DFT results

Calculations on LuAlO3 in P63cm (temperature: 300) with Boltzmann equation in PET-MAD, on a structure that the potential relaxed and DFT didn't yield an orientationally averaged κph at T = 300 K from the BTE with MLIP force constants of 13.27 W/(m K), a κL along the highest-κL direction (BTE, MLIP, 300 K) of 15.56 W/(m K), a lattice contribution to the thermal conductivity at 300 K, minimized over direction (Boltzmann equation, ML interatomic potential) of 12.13 W/(m K), a lattice thermal conductivity anisotropy ratio κ_max/κ_min at 300 K (BTE, machine-learned potential) of 1.28, an isotropic average of κl at 300 K in the absence of isotopic disorder (MLFF-based Boltzmann transport calculation) of 13.40 W/(m K) and a mean relative phonon linewidth at 300 K (BTE, machine-learning potential) of 1.43 %. As measured, LuAlO3 (perovskite, Pnma) has a thermal conductivity of 11 W/(m K) (single crystal, undoped, approximate literature average). With HSE06 hybrid DFT, we obtain for Li2Ti4O9 in P21/m a magnetization M of 0.0 μB/atom. With r2SCAN meta-GGA, we obtain for Zr5ReOs4 in R-3m a ρph(300 K) along the best-conducting direction (r2SCAN) of 3.13 μΩ-cm, a maximum-to-minimum directional resistivity ratio from the r²SCAN functional of 1.12, a resistivity due to phonon scattering at 77 K, calculated with Ziman's formula of 0.47 μΩ-cm, a r2SCAN phonon-limited TCR at 300 K of 0.366 % per K, an electron transport lifetime τtr at 300 K (Drude model, r2SCAN) of 52.6 fs and a r2SCAN plasma frequency of 5.36 eV. Calculations on DyRe2 in P63/mmc with r2SCAN meta-GGA yield a ρ(300 K) of 53 μΩ-cm. With r2SCAN meta-GGA, we obtain for FeCo6Pt3 in C2/m a density ρ of 13.26 g cm⁻³, an E_hull (compound itself excluded from the hull) of 89 meV/atom, a cohesive energy Ec of 5.09 eV per atom and a total density of states (TDOS) at EF of 0.86 per eV per atom. Calculations on TlSn2Br5 in P21/c with r²SCAN+rVV10 yield a K0 of 15 GPa. With r²SCAN+rVV10, we obtain for a (11-24) slab of CsAgSe in P63/mmc a γ_surf of 0.4 J/m². Calculations on InTi2O5 in P2/m with revTPSS yield a mean atomic volume of 13 Å³/atom. With HSE06 hybrid DFT, we obtain for ZnMn2TaON3 in Cm (temperature: 300) (remark: without scattering by spins) a κph at 300 K along the most thermally conductive direction, from the BTE at the HSE06 level of 15.33 W/(m K), a Tr(κL)/3 of the isotope-pure crystal at 300 K from the phonon Boltzmann equation with HSE06 of 12.53 W/(m K), a lattice thermal conductivity along the a axis at 300 K from the Boltzmann transport equation with HSE06 of 10.55 W/(m K), a phononic thermal conductivity κph parallel to the crystallographic b axis at 300 K from the BTE at the HSE06 level of 15.33 W/(m K) and a c-axis κl at T = 300 K obtained by solving the BTE at the HSE06 level of 10.44 W/(m K). With r2SCAN meta-GGA, we obtain for NaSr2Ta3O9 in P-3c1 a formation energy from the elements of -3.1 eV per atom. With r2SCAN meta-GGA, we obtain for BiAuO2 in C2/c a formation energy from the elements of -0.8 eV per atom. Calculations on HgBe3Te4 in I-42m with r²SCAN+rVV10 yield a density ρ of 6.09 g cm⁻³, an E_hull (compound itself excluded from the hull) of 30 meV/atom and a cohesive energy Ec of 3.14 eV per atom. Calculations on chalcopyrite CuBSe2 (temperature: 300) with Boltzmann equation in r²SCAN yield an orientationally averaged κ_lat at 300 K from r2SCAN of 7.3 W/(m K), a r2SCAN BTE phonon thermal conductivity κph in the direction of poorest heat conduction at 300 K of 6.95 W/(m K), a max-to-min anisotropy ratio of the phonon thermal conductivity at 300 K from r²SCAN BTE calculations of 1.15, a mean relative phonon linewidth at 300 K (BTE, r2SCAN) of 1.38 % and a proportion of κL due to wave-like phonon tunnelling at 300 K (Boltzmann equation, r2SCAN) of 2.64 %. With HSE06 hybrid DFT, we obtain for AlPO4 in P21 a calculated direct band gap of 7.53 eV. With HSE06 hybrid DFT, we obtain for CaNiCo2O6 in C2/m a calculated direct band gap of 2.84 eV. With r²SCAN+U, we obtain for La2CuScO6 in P21/c a calculated Kane energy at the minimum direct band gap of 0.11 eV, a calculated absorption onset relative to the band gap of 0.07 eV, a birefringence at 589 nm of 0.391 and a real refractive index (589 nm) of 2.14.